BeMg3Hg3Se7 [R3m, #160] / DFT (LDA) / formation enthalpy -0.67 eV atom⁻¹
Re5As4 [I4/m] / PET-OMAD-S (machine-learned potential) / formation enthalpy 0.16 eV atom⁻¹
WP [P6_3mc, #186] / DFT (PBEsol) / formation enthalpy 0.06 eV atom⁻¹
MgSnP2 [R3m, #160] / DFT (PBE) / formation enthalpy -0.26 eV atom⁻¹
Ga4AlAs2Sb3 [R3m, #160] / DFT (PBEsol) / formation enthalpy -0.16 eV atom⁻¹
Sn4SSe2Te [Pm, #6] / rev-vdW-DF2 / formation enthalpy -0.44 eV atom⁻¹
Mg3SiO5 [R3m] / PBE+D3(BJ) (remark: doubtful: it includes the strain energy of another functional's geometry) / formation enthalpy -2.66 eV atom⁻¹
AuCo3In4 [P3m1] / vdW-DF-C09 (remark: doubtful: it includes the strain energy of another functional's geometry) / formation enthalpy 0.32 eV atom⁻¹
LuNbO4 [P2_1, #4] / DFT (PBEsol) / formation enthalpy -3.15 eV atom⁻¹
MnHgSSe [P3m1, #156] / DFT (PBE) (remark: doubtful: it includes the strain energy of another functional's geometry) / formation enthalpy -0.27 eV atom⁻¹
Cu2MgHfS4 [P-3m1, #164] / DFT (PBE) / formation enthalpy -0.77 eV atom⁻¹
Mg2TiSiO6 [R3] / DFT (PBEsol) / formation enthalpy -2.92 eV atom⁻¹